Computed values

compound & symmetry & system & theory & lowest Γ-point phonon frequency excluding acoustic modes (imaginary reported as negative) [cm-1] \\
\hline
Sn3CuBa & I4mm & +1% (100) biaxial strain & MACE-MPA-0 (machine-learned potential) & 56.39 \\
WHfS4 & P-6m2 & on the lattice of WMoS4 & HSE06+D3(BJ) & 31.32 \\